Calculations on the point defect Gd_C in diamond (carbon) (neutral, 1 unpaired electron) with r²SCAN (remark: its structure depends on the supercell's size) yield an off-centre shift of gadolinium relative to the lattice site of 0.26 Å.